First-principles data

At the r²SCAN+rVV10 level, MnTi2S6 [C2/m] shows a calculated electronic band gap of a single layer of 0.26 eV and a calculated E$_{g}$,dir (monolayer) of 0.32 eV.

According to HSE06, Ga on Mg's site next to N on O's site in MgO [Fm-3m] (remark: Ga_Mg–N_O(+4) may not be converged) has a transition level (4+/2+) above E$_{v}$ of 0.10 eV and a transition level (4+/2+) below E$_{c}$ of 6.44 eV.

At the r2SCAN level, the (010) surface of MoRu3 [Pmmn] (ending in half a plane of Ru over MoRu) shows a vertical relaxation of surface ruthenium (negative towards the centre of the slab) of -0.13 angstrom.

According to HSE06, F$_{\mathrm{i}}$ diffusion in zinc-blende GaAs (-1 charge state) (remark: not checked against measurements) has an E$_{mig}$ for diffusion in three dimensions of 1.03 eV.